HSE06-D3(BJ)//r2SCAN+rVV10 gives the reaction [C2F3O2]* + HfCp(NMe2)3 → NMe2* + [C2F3O2]Hf(C5H5)(NMe2)2 (HfCp(NMe2)3 = (cyclopentadienyl)tris(dimethylamido)hafnium) at a full inhibitor layer of CF3COOH (bound by CF3COOH + OH* → C2O2F3* + H2O; 3.4 per nm²), less one molecule per cell, on amorphous SiO2 with 4.1 OH per nm² (1.45 nm² cell) (remark: not checked against measurements; one patch of a glass that a learned potential made; the slab has a lower form) a transition-state energy (relative to the separated reactants) of 1.02 eV, an activation barrier (from the adsorbed state) of 1.79 eV, a reaction energy (from the separated reactants to the adsorbed products) of -1.33 eV and a reaction energy (from the separated reactants to the separated products) of -0.85 eV.
optB88-vdW//r2SCAN+rVV10 predicts that the reaction [C5H8N]* + Ru(tmm)(CO)3 → [C5H8N]Ru(tmm)(CO)2* + CO (Ru(tmm)(CO)3 = tricarbonyl(trimethylenemethane)ruthenium) at a full inhibitor layer of pentanenitrile (bound by BuCN → C5H8N* + ½ H2; 2.8 per nm²) on bare TiN(100) slab (lateral cell area: 1.78 nm²) (remark: not checked against measurements) has a transition-state energy (relative to the separated reactants) of 0.80 eV, a reaction energy (from the separated reactants to the adsorbed products) of 0.54 eV and a reaction energy (from the separated reactants to the separated products) of 0.39 eV.
ωB97M-V//r2SCAN+rVV10 predicts that the reaction [C5H7O2]* + HfCpCl3 → Cl* + [C5H7O2]Hf(C5H5)Cl2* (HfCpCl3 = trichloro(cyclopentadienyl)hafnium) at a full inhibitor layer of acetylacetone (enol) (bound by Hacac + OH* → C5H7O2* + H2O; 3.3 per nm²), less one molecule per cell, on amorphous HfO2 surface bearing 6.7 OH groups per nm² (lateral cell area: 1.19 nm²) (remark: not checked against measurements; a higher saddle may lie on the way; an unconfirmed saddle; one patch of a glass that a learned potential made) has a transition-state energy (relative to the separated reactants) of 0.34 eV and an activation barrier (from the adsorbed state) of 0.93 eV.
optB88-vdW//r2SCAN+rVV10 gives the reaction RuO4 → RuO3* + O* on bare Rh(111) (0.99 nm² cell) (remark: r2SCAN+rVV10 missed its lab check on barriers; a higher saddle may lie on the way; a lower path may exist; its electronic state is in doubt; r2SCAN+rVV10's magnetism here may be an artefact) a transition-state energy (relative to the separated reactants) of -2.77 eV.
rev-vdW-DF2//r2SCAN+rVV10 gives the reaction Ru(EtCp)2 → C14H17Ru* + H* (by C-H scission; Ru(EtCp)2 = bis(ethylcyclopentadienyl)ruthenium) at a full inhibitor layer of 1,3-diisopropylimidazol-2-ylidene (bound by IiPr → C9H15N2* + ½ H2; 1.9 per nm²), less one molecule per cell, on clean ruthenium (0001) surface (lateral cell area: 1.57 nm²) (remark: not checked against measurements) a transition-state energy (relative to the separated reactants) of -0.44 eV, an activation barrier (from the adsorbed state) of 0.02 eV, a shift of the transition-state energy by the inhibitor (inhibited less uninhibited surface, each at its best site) of 1.40 eV and a reaction energy (from the separated reactants to the adsorbed products) of -1.35 eV.
optB88-vdW//r2SCAN+rVV10 predicts that the reaction [C6H6N]* + TiBr4 → Br* + [C6H6N]TiBr3 at a full inhibitor layer of aniline (bound by aniline → C6H6N* + ½ H2; 5.4 per nm²) on clean copper (111) surface (lateral cell area: 1.48 nm²) (remark: not checked against measurements; a lower path may exist; from a constrained structure, not a true saddle) has a transition-state energy (relative to the separated reactants) of 5.51 eV and an activation barrier (from the adsorbed state) of 6.06 eV.
rev-vdW-DF2//r2SCAN+rVV10 gives the reaction [C4H7O]* + MoO2Cl2 → Cl* + [C4H7O]MoO2Cl* at a full inhibitor layer of butanal (bound by butanal → C4H7O* + ½ H2; 6.1 per nm²), less one molecule per cell, on clean cobalt (0001) surface (lateral cell area: 1.47 nm²) (remark: not checked against measurements; the reference layer relaxed to a lower form; the top may be a constrained point on the way into the layer) a transition-state energy (relative to the separated reactants) of -0.22 eV.
rev-vdW-DF2//r2SCAN+rVV10 gives the reaction MoO2(acac)2 → C10H13MoO6* + H* (by C-H scission; MoO2(acac)2 = bis(acetylacetonato)dioxomolybdenum) at a full inhibitor layer of aniline (bound by aniline → C6H6N* + ½ H2; 2.7 per nm²), less one molecule per cell, on clean tungsten (110) surface (lateral cell area: 1.48 nm²) (remark: not checked against measurements) a transition-state energy (relative to the separated reactants) of -3.40 eV, an activation barrier (from the adsorbed state) of 0.92 eV, a shift of the transition-state energy by the inhibitor (inhibited less uninhibited surface, each at its best site) of 2.02 eV and a reaction energy (from the separated reactants to the adsorbed products) of -4.13 eV.
r2SCAN+rVV10 gives the reaction C6H11O* + H2O → C6H12O + OH* at a full inhibitor layer of 3-hexyne (bound by hexyne + H* → C6H11*; 2.8 per nm²) on OH-terminated wz-CoO(0001), 5.7 bridge-bonded OH per nm², a model for cobalt's native oxide (lateral cell area: 1.40 nm²) (remark: this method missed its lab check on layers' densities and losses; a higher saddle may lie on the way; the top comes before the co-reactant splits) a transition-state energy (relative to the separated reactants) of 0.33 eV.
optB88-vdW//r2SCAN+rVV10 predicts that the reaction MoCl5 → MoCl4* + Cl* at a full inhibitor layer of aniline (bound by aniline + OH* → C6H6N* + H2O; 4.9 per nm²), less one molecule per cell, on hydroxylated wurtzite ZnO(0001), with 5.6 bridging OH per nm² (1.44 nm² cell) (remark: not checked against measurements; the inhibitors move aside, over an unknown barrier; the polar slab has an unscreened field; the top may be a constrained point on the way into the layer; the top of the way in, as none of the reaction's own was located) has a transition-state energy (relative to the separated reactants) of -0.53 eV and a shift of the transition-state energy by the inhibitor (inhibited less uninhibited surface, each at its best site) of 3.46 eV.
r2SCAN+rVV10 predicts that the reaction [C6H6N]* + Si(OH)(OtBu)3 → OH* + [C6H6N]Si(OtBu)3* (Si(OH)(OtBu)3 = tris(tert-butoxy)(hydroxy)silane) at a full inhibitor layer of aniline (bound by aniline → C6H6N* + ½ H2; 2.6 per nm²), less one molecule per cell, on clean molybdenum (110) surface (lateral cell area: 1.54 nm²) (remark: not checked against measurements) has a transition-state energy (relative to the separated reactants) of 0.02 eV, an activation barrier (from the adsorbed state) of 1.48 eV and a reaction energy (from the separated reactants to the adsorbed products) of -1.18 eV.
RPBE//r2SCAN+rVV10 gives the reaction Mo(PhEt)2 → C16H19Mo* + H* (by C-H scission, on the surface's metal atoms; Mo(PhEt)2 = bis(ethylbenzene)molybdenum) on bare TaN(100) (cubic, distorted) (lateral cell area: 1.54 nm²) (remark: r2SCAN+rVV10 missed its lab check on barriers; a higher saddle may lie on the way; a structure isn't fully relaxed; its electronic state is in doubt; the ideal slab's distortion is peculiar to this cell) a transition-state energy (relative to the separated reactants) of 1.92 eV.
r2SCAN+rVV10 predicts that the reaction CoCp2 → C10H9Co* + H* (by C-H scission, and then H2O leaves to the gas, taking the surface's OH with it; CoCp2 = bis(cyclopentadienyl)cobalt) on amorphous RuO2 film on Ru(0001) bearing 3.8 OH/nm² (model of the native oxide on Ru) (lateral cell area: 1.57 nm²) (remark: this method missed its lab check on barriers; one patch of a glass that a learned potential made) has a transition-state energy (relative to the separated reactants) of -0.99 eV.
r2SCAN+rVV10 predicts that the reaction MoO2Cl2 → MoO2Cl* + Cl* at a full inhibitor layer of pyridine (bound by pyridine → C5H4N* + ½ H2; 4.2 per nm²), less one molecule per cell, on clean platinum (111) surface (lateral cell area: 1.67 nm²) (remark: not checked against measurements) has a transition-state energy (relative to the separated reactants) of -1.64 eV, an activation barrier (from the adsorbed state) of 0.04 eV, a shift of the transition-state energy by the inhibitor (inhibited less uninhibited surface, each at its best site) of -0.05 eV and a reaction energy (from the separated reactants to the adsorbed products) of -1.85 eV.
ωB97M-V//r2SCAN+rVV10 gives the reaction MoO2Br* + H2 → MoHO2* + HBr on hydroxylated monoclinic ZrO2(-111), with 4.5 bridging OH per nm², carrying the product of O-H* + MoO2Br2 → O-MoO2Br* + HBr (1.33 nm² cell) (remark: not checked against measurements; the reference surface relaxed to a lower form) a transition-state energy (relative to the separated reactants) of 1.65 eV, a reaction energy (from the separated reactants to the adsorbed products) of 1.46 eV, a reaction energy (from the separated reactants to the separated products) of 1.41 eV and a desorption energy of the gaseous product of -0.05 eV.
rev-vdW-DF2//r2SCAN+rVV10 predicts that the reaction Mo(CO)6 → MoC6O6(NH2)* (in which the surface's Si-N bond parts, with what it took from the surface in brackets) at a full inhibitor layer of octylphosphonic acid (bound by OctPO3H2 + NH2* → PC8H18O3* + NH3; 4.3 per nm²), less one molecule per cell, on amorphous Si3N4 with 4.3×10¹⁴ cm⁻² NH2 and 4.3×10¹⁴ cm⁻² NH (lateral cell area: 1.16 nm²) (remark: not checked against measurements; from a constrained structure, not a true saddle; its edge-sharing tetrahedra may be unusually reactive; one patch of a glass that a learned potential made; the reference layer relaxed to a lower form; the slab has a lower form) has a transition-state energy (relative to the separated reactants) of 4.02 eV, an activation barrier (from the adsorbed state) of 4.45 eV and a shift of the transition-state energy by the inhibitor (inhibited less uninhibited surface, each at its best site) of 2.98 eV.